Calculated properties

## aqueous half-reaction [MnO4]⁻ + e⁻ ⇌ [MnO4]²⁻
r²SCAN-D4/SMD//B3LYP-D4 with 12 explicit outer waters results
remark: the method's mean absolute error on like measurements is 0.30 V
E° vs SHE: 0.63 V

## bare W(110), MoOCl4 adsorbed on a full inhibitor layer of acetic acid (bound by AcOH → C2H3O2* + ½ H2; 7.4 per nm²), 1.48 nm² cell
r²SCAN+rVV10 results
remark: the adsorbed precursor is ionized, so this holds only at about one per cell
shortest molybdenum–carbon distance, from the molecule to an inhibitor: 3.41 angstrom
z(Mo, precursor) − z(top heavy atom, undisturbed layer): 3.3 angstrom
Bader net charge of the adsorbate: -0.89 e

## reaction MoHCp(CO)3(g) + 1/2 (CH3)2NNH2(g) → Mo(s) + CpH(g) + 1/4 CH2CHCCH(g) + 1/2 CH3NCH2(g) + 3/2 CO2(g) + 1/2 HCN(g)
RPBE//rev-vdW-DF2 results
remark: this method missed its lab check, putting depositions too far uphill
electronic contribution to the reaction energy: 0.43 eV
Δ_rG at 200 °C, p_i = 1 bar for every gas: -1.14 eV
Δ_rG at 300 °C, p_i = 1 bar for every gas: -1.45 eV
Δ_rG at 400 °C, p_i = 1 bar for every gas: -1.76 eV

## amorphous InGaZnO_x (In/Ga/Zn molar ratio 5/1/3), Zn atom (bonded to 3 O and 1 H; to 4 O without the defect; 1.77 Å from the defect) at an O vacancy holding one H (charge +1; as H on metal; the missing O was bonded to 1 Ga and 2 Zn; nearest metals Ga at 1.9 Å, Zn at 2.0 Å, Zn at 2.3 Å, In at 3.0 Å and Ga at 3.4 Å)
DFT (r2SCAN) results
remark: not checked against measurements; a learned potential made the glass; without the cell's charged background, about 0.2 eV higher per unit of positive charge; with the core hole its sign may differ
Zn 1s XPS binding energy shift (initial-state approximation) referenced to the mean of all Zn sites in the defect-free film: 0.80 eV
initial-state Zn 1s core-level shift (CLS) from the same atom's binding energy in the pristine structure: 0.93 eV

## F-modified TiN(100) (8.4 F nm⁻² added to the bare surface), recoil ejection of F from the surface, topmost F, bonded to 1 surface Ti atom, initial velocity along the outward normal, 0.71 nm² supercell, T = 0 K
r²SCAN molecular dynamics results
remark: not checked against measurements
minimum recoil energy for ejection: 6.32 eV
E_th(recoil)/E_removal(frozen atoms): 1.09

## amorphous InGaZnO_x (In/Ga/Zn molar ratio 3/1/1), O atom (neighbours Ga at 1.81 Å (which has 5 O), In at 2.13 Å (6 O), In at 2.18 Å (6 O)), defect-free quenched configuration #1, spectral broadening 1 eV, measured ZnO peak used as the energy calibration standard
r²SCAN with half a core hole results
remark: not checked against measurements; a learned potential made the glass
cross section at the 1st of 3 maxima in the O K-edge NEXAFS spectrum: 1.14 Mb
O K-edge XANES peak height (absolute cross section, 2nd of 3 peaks): 1.02 Mb
O K-edge absorption cross section at the 3rd of 3 peaks: 1.09 Mb

## amorphous InGaO_x (In/Ga = 2/1), O atom (bonded to 4 In; 3.17 Å from the defect) at an O vacancy (charge +2; the missing O was bonded to 3 In and 1 Ga; nearest metals In at 2.1 Å, Ga at 2.1 Å, In at 2.4 Å, In at 2.7 Å and Ga at 3.1 Å)
HSE06 on r²SCAN geometries results
remark: such values missed their lab check; a learned potential made the glass
¹⁷O quadrupole coupling constant (C_Q): 2.10 MHz

## low-density amorphous InGaZnO4 (5.53 g/cm³), O atom (bonded to 2 In and 1 Zn; 3.96 Å from the defect) at an O vacancy holding one H (charge -1; as H on metal; the missing O was bonded to 3 In and 1 Zn; nearest metals In at 1.7 Å, Zn at 2.0 Å, In at 2.5 Å, In at 2.7 Å and In at 2.8 Å)
DFT (r2SCAN) results
remark: not checked against measurements; a learned potential made the glass; it may ionize in a larger cell; metals trap two of the electrons, and in HSE06 such forms are almost never as stable as charge +1; without the cell's charged background, about 0.2 eV higher per unit of positive charge; with the core hole its sign may differ
O 1s XPS binding energy shift (initial-state approximation) referenced to the mean of all O sites in the defect-free film: -0.17 eV
initial-state O 1s core-level shift (CLS) from the same atom's binding energy in the pristine structure: -0.03 eV

## reaction Sc(MeCp)3(g) + 3 Al(CH3)3(g) → Al3Sc(s) + 9/2 cyclo[C(CH2)CHCHCHCH](g) + 21/2 H2(g)
ωB97M(2) with measured sublimation enthalpies and rev-vdW-DF2's formation energy of the solid results
remark: the same calculation in ωB97M-V missed its lab check
heat of reaction at 298 K (ΔH): 11.14 eV

## oxygen vacancy in amorphous mixed In–Zn oxide, metal ratio In:Zn = 5:1, Fermi energy at E_C, chemical potential set by ½O2
HISS results
remark: a learned potential made the glass; not checked against measurements
σ(E_f,min + E_m,LR) over samples, q = +2: 0.26 eV

## gas-phase reaction Se(NEt2)2 → Se(NEt2) + NEt2
a collision-limit estimate on CCSD(T)//PBE0-D3(BJ) results
remark: not checked against measurements
log10 of the upper limit to the high-pressure-limit rate constant (s⁻¹) at 200 °C: 0.7
log10 of the upper limit to the high-pressure-limit rate constant (s⁻¹) at 300 °C: 4.1
log10 of the upper limit to the high-pressure-limit rate constant (s⁻¹) at 400 °C: 6.5

## Si-Si bond cleavage in Si(SiH3)(OH)2-SiH3 (a cluster model of silicon) by NH2O⁻ in aqueous solution, 3 added explicit waters, c(etchant) = 1 mol/L, along the associative path
ωB97M-V/SMD//B3LYP-D4 results
remark: this method missed its lab check
Gibbs free energy of association of the separated reactants into the reactant complex at 25 °C: -27.2 kJ mol⁻¹
free energy of the Si–O bond-forming transition state TS1 relative to the isolated reactants at 25 °C: 5.0 kJ mol⁻¹
relative Gibbs energy of intermediate 1 (adduct, 25 °C, separated reactants = 0): -8.7 kJ mol⁻¹
Gibbs energy change from the separated reactants to transition state 2 (Si–Si bond scission) at 25 °C: -5.8 kJ mol⁻¹
ΔG of the second intermediate vs. separated reactants (bond broken, new group bound to the center, 25 °C): -21.5 kJ mol⁻¹
ΔG(TS3, H transfer) vs. separated reactants at 25 °C: -16.3 kJ mol⁻¹

## one K atom on suspended single-layer 1H-MoSe2 with two adjacent Se2 double vacancies, each an empty column
HSE06+rVV10 on r²SCAN+rVV10 geometries results
remark: not checked against measurements
penetration barrier through the sheet from the landing site: 1.35 eV

## antipolar orthorhombic (Pbca) Hf0.5Zr0.5O2 with Al on 6.25% of the cation sites and compensating vacancies on 1.56% of the O sites, clamped to the polar phase's (001) plane at -2% biaxial strain, in its own lowest orientation, one quasi-random Hf15Zr15Al2O63 cell
DFT (r2SCAN) results
remark: not checked against measurements
shortest lattice parameter of the pseudocubic cell: 4.929 angstrom
intermediate-length cell edge in the pseudocubic setting: 5.155 angstrom
long-axis lattice parameter of the pseudocubic cell: 5.230 angstrom

## amorphous InGaZnO_x (In/Ga/Zn molar ratio 4/1/1), Zn atom (bonded to 4 O at 1.89 to 2.03 Å), pristine, quenched model 2
DFT (r2SCAN) results
remark: such values missed their lab check; a learned potential made the glass
C_Q(⁶⁷Zn): -20.5 MHz
asymmetry η_Q of the quadrupole coupling tensor: 0.64

## amorphous InGaZnO_x (In/Ga/Zn molar ratio 3/1/2), O atom (bonded to 3 Ga; 2.81 Å from the defect) at an O vacancy (charge 0; the missing O was bonded to 2 In and 1 Ga; nearest metals Ga at 1.5 Å, In at 1.8 Å, In at 2.5 Å, Ga at 3.4 Å and Zn at 3.5 Å)
LAK on r²SCAN geometries results
remark: such values missed their lab check; a learned potential made the glass
¹⁷O quadrupole coupling constant (C_Q): 5.85 MHz

## adsorbate-free Ru (0001) facet, surface Ru atom (bonded to 9 Ru, and to Cl and Hf of the adsorbate; level with the adsorbate-free surface's top heavy atom) beside reacted HfCp2Cl2 (split into C10H10ClHf (on Ru) and Cl (on Ru)), 0.99 nm⁻² coverage
r²SCAN on r²SCAN+rVV10 geometries results
remark: other products may be lower
ground-state partial charge on Ru from Bader analysis: 0.03 e
atoms-in-molecules (AIM) charge on Ru with the core vacancy present and its charge counted: -0.24 e

## low quartz (silicon(IV) oxide), P–N defect pair (P_Si–N_O), charge state +1, C1 symmetry
HSE06 at r²SCAN's lattice results
⟨d(P–O)⟩ over 3 O neighbors of the defect P: 1.531 angstrom
N–P bond length at the defect: 1.617 angstrom

## selenium–zirconium neutral-atom pair in isolation, lowest-lying state found, measured from the free-atom dissociation limit
scalar-relativistic ωB97M-V results
remark: not checked against measurements
energy relative to the separated atoms at R = 0.7 Å: 652.2 eV
energy relative to the separated atoms at R = 0.8 Å: 400.6 eV
energy relative to the separated atoms at R = 0.9 Å: 257.8 eV
energy relative to the separated atoms at R = 1 Å: 169.3 eV
energy relative to the separated atoms at R = 1.1 Å: 112.0 eV
energy relative to the separated atoms at R = 1.2 Å: 73.89 eV

## short-circuited metal-ferroelectric-metal capacitor with (001)-oriented Pca21 Hf0.5Zr0.5O2 and IrAl(110) electrodes, 8 cation planes thick, ordered alloy, CsCl-type IrAl strained to fit the film, abrupt single-domain model, polarization counted from cubic fluorite, at the interface that the polarization points toward
r²SCAN+rVV10 results
remark: not checked against measurements
area-normalised count of contacts from film zirconium to electrode aluminum: 6.3 per nm²
minimum Zr(film)–Al(electrode) interatomic distance d_min: 2.91 angstrom
⟨d⟩ of Zr(film)–Al(electrode) contacts: 3.10 angstrom
area-normalised count of contacts from film hafnium to electrode aluminum: 7.6 per nm²
minimum Hf(film)–Al(electrode) interatomic distance d_min: 2.93 angstrom
⟨d⟩ of Hf(film)–Al(electrode) contacts: 3.17 angstrom

## zinc-blende Si0.5Ge0.5, diffusion of interstitial Na, an ordered alloy, path: the lowest for long-range travel, charge +1
DFT (r2SCAN) results
remark: not checked against measurements
E_m(ΔV/V_0 = -1.5%, hydrostatic strain): 1.136 eV
E_m(ΔV/V_0 = +1.5%, hydrostatic strain): 1.072 eV
lowest migration barrier over all orientations under -2% biaxial strain in the (001) plane: 1.154 eV
lowest migration barrier over all orientations under +2% biaxial strain in the (001) plane: 1.044 eV
minimum hopping barrier among orientations at ε = -1% under uniaxial stress σ ∥ [110]: 1.081 eV
minimum hopping barrier among orientations at ε = +1% under uniaxial stress σ ∥ [110]: 1.057 eV

## monoclinic gallia, Nb substituting for Ga, q = +2 defects on Ga(oct) sites at 1E20/cm³, excl. free-carrier scattering
PBEsol (partly with r²SCAN force constants) + T-matrix and Boltzmann transport results
remark: the same calculation in r2SCAN missed its lab check on dopants that give free carriers; the defect's scattering is probably a little low; the longest shear waves are probably too slow
mean defect scattering rate of 1 THz phonons: 0.86 ns⁻¹

## solid Ga(C3H9Sb)Cl3 (C3H9Sb has SMILES [CH3][Sb]([CH3])[CH3]), crystalline molecular solid, Pnma symmetry, primitive-cell Z = 4
r²SCAN-D4//rev-vdW-DF2 results
remark: the same calculation in rev-vdW-DF2 missed its lab check on differences between like compounds
vibrationless sublimation energy Δ_subE at 0 K: 120.1 kJ mol⁻¹
enthalpy change on sublimation at 298 K: 114.0 kJ mol⁻¹
D4 vdW part of the vibrationless sublimation energy: 49.3 kJ mol⁻¹

## NH2/NH-terminated amorphous Si3N4 (4.3 NH2/nm², 4.3 NH/nm²), HfI4 adsorbed on a full inhibitor layer of butanal (bound by butanal → C4H8O*; 0.9 per nm²), surface cell area 1.16 nm²
rev-vdW-DF2//r²SCAN+rVV10 results
remark: not checked against measurements; one patch of a glass that a learned potential made; the slab has a lower form
molecular ΔE_ads (negative for binding): -1.49 eV